Formula & Case & Functional & Remark & Result \\
\hline
amorphous In-Zn oxide (In:Zn = 1:3) & O atom (bonded to 2 In and 3 Zn; to 2 In and 2 Zn without the defect; 2.76 Å from the defect) at an O vacancy holding one H (charge -1; as H on metal; the missing O was bonded to 1 In and 3 Zn; nearest metals Zn at 1.3 Å, In at 2.0 Å, Zn at 2.1 Å, Zn at 2.3 Å and Zn at 3.1 Å) & DFT (r2SCAN) & not checked against measurements; a learned potential made the glass; it may ionize in a larger cell; metals trap two of the electrons, and in HSE06 such forms are almost never as stable as charge +1; without the cell's charged background, about 0.2 eV higher per unit of positive charge; with the core hole its sign may differ & initial-state O 1s binding-energy shift (relative to its element's mean in the defect-free film) 0.39 eV; initial-state O 1s binding-energy shift (relative to the same atom without the defect) 0.34 eV \\
bond scission in SiCl3N(CH3)2* to give N(CH3)2* and SiCl3* on NiSi(010) with a mixed Ni–Si termination (axis convention b < a < c) & - & optB88-vdW//rev-vdW-DF2 & not checked against measurements & reaction energy (each species adsorbed separately) -0.93 eV \\
a-In–Ga–Zn–O with cation ratio In:Ga:Zn = 10:1:1 & In atom (bonded to 5 O; 2.97 Å from the defect) at interstitial H (charge -1; as a hydroxyl; nearest metals In at 2.7 Å, In at 2.8 Å, In at 2.8 Å, In at 3.0 Å and In at 3.0 Å) & HSE06 on r2SCAN geometries & such values missed their lab check, which had only other elements; a learned potential made the glass; metals trap two of the electrons, and in HSE06 such forms are almost never as stable as charge +1; includes a lasting rearrangement of the glass & quadrupole coupling C_Q of ¹¹⁵In 209 MHz \\
amorphous In-Ga oxide (In:Ga = 1:1) & O atom (bonded to 3 In and 1 Ga; 3.06 Å from the defect) at an O vacancy holding one H (charge +1; as H on metal; the missing O was bonded to 1 In and 2 Ga; nearest metals Ga at 1.6 Å, In at 2.2 Å, Ga at 2.8 Å, In at 3.4 Å and Ga at 3.6 Å) & LAK on r2SCAN geometries & such values missed their lab check; a learned potential made the glass; includes a lasting rearrangement of the glass & quadrupole coupling C_Q of ¹⁷O 1.90 MHz \\